DFT results

Compound; Case; Theory; Remark; Result
bare W(110) slab; "reaction MoO2(acac)2 → C10H13MoO6* + H* (by C-H scission; MoO2(acac)2 = bis(acetylacetonato)dioxomolybdenum) at a full inhibitor layer of acetylacetone (enol) (bound by Hacac → C5H7O2* + ½ H2; 2.7 per nm²), less one molecule per cell,, slab cell with a surface area of 1.48 nm²"; r2SCAN+rVV10; -; "reacting C-H distance at the transition state 1.49 Å; reacting H-W distance at the transition state 1.87 Å; reacting C-W distance at the transition state 2.57 Å"
bare Ru(0001) slab; "reaction CCTBA → C12H9Co2O6* + H* (by C-H scission; CCTBA = dicobalt hexacarbonyl tert-butylacetylene) at a full inhibitor layer of aniline (bound by aniline → C6H6N* + ½ H2; 1.9 per nm²), less one molecule per cell,, slab cell with a surface area of 1.57 nm²"; r2SCAN+rVV10; -; "reacting C-H distance at the transition state 1.53 Å; reacting H-Ru distance at the transition state 1.64 Å; reacting C-Ru distance at the transition state 2.04 Å"
bare Cu(111) slab; "reaction Ru(EtCp)(dmpd) → C14H19Ru* + H* (by C-H scission; Ru(EtCp)(dmpd) = (2,4-dimethylpentadienyl)(ethylcyclopentadienyl)ruthenium) at a full inhibitor layer of 3-hexyne (bound by hexyne → C6H9* + ½ H2; 2.7 per nm²), slab cell with a surface area of 1.48 nm²"; r2SCAN+rVV10; "an unconfirmed saddle; the inhibitors move aside, over an unknown barrier"; "reacting C-H distance at the transition state 2.05 Å; reacting H-Cu distance at the transition state 1.74 Å; reacting C-Cu distance at the transition state 3.36 Å"